DFT results

DFT-r2SCAN run on CuNiO(PO4) (space group C2/m), element: Li finished: average binding energy E_b of Li in the voids of the host lattice = 3.50 eV atom⁻¹, average Li insertion potential vs. Li metal = 3.50 V, volumetric strain ΔV/V_0 due to filling with Li = 2.5 %, lithium atoms accommodated per host formula unit = 0.5, energy above the convex hull of competing phases when fully loaded with lithium = 65 meV/atom